{"formula": "CuAu-ordered AISe", "xc": "PBEsol", "wavenumber of the lowest-lying optical phonon at the Brillouin zone centre (negative if imaginary) [cm⁻¹]": 31.25}
{"formula": "Ga5AlP5Sb", "sg": "P3m1", "case": "using the Ga5AlAs5Sb cell parameters", "xc": "PBEsol", "C44 [GPa]": 34.58}
{"formula": "Pb2SbTaO6", "sg": "P4/mmm", "case": "at 8 GPa", "xc": "LAK", "calculated band gap Eg [eV]": 0.00}
{"formula": "NbWMoSi6", "sg": "Fmm2", "case": "+2.4% biaxial strain in the (001) plane", "xc": "PET-MAD-S 1.6 (machine-learned potential)", "strain energy per atom [meV/atom]": 22.21, "⟨σ∥⟩ (tension positive) [GPa]": 10.32}
{"formula": "α-MgCl2", "sg": "R-3m", "xc": "LDA", "VRH shear modulus G [GPa]": 13.59, "E_VRH [GPa]": 34.40, "C11 [GPa]": 76.63, "C12 [GPa]": 19.99, "C13 [GPa]": 9.29}
{"formula": "Cs2RbBiF6", "sg": "Fm-3m", "case": "+1.6% biaxial strain in the (001) plane", "xc": "PET-OMat-S (machine-learned potential)", "strain energy per atom [meV/atom]": 2.295, "⟨σ∥⟩ (tension positive) [GPa]": 0.888}
{"formula": "In6PAs4Sb", "sg": "Pm", "case": "(001)-plane biaxial strain: -1%", "xc": "r2SCAN", "longest As bond length in the first coordination shell [Å]": 2.671, "out-of-plane strain ε⊥ for the (001) orientation [%]": 0.589}
{"formula": "BiSbTe3", "case": "2D sheet, both in-plane lattice constants changed by +1%", "xc": "PBEsol", "strain energy per atom [meV/atom]": 1.431, "mean in-plane 2D stress (positive = tensile) [N/m]": 0.715}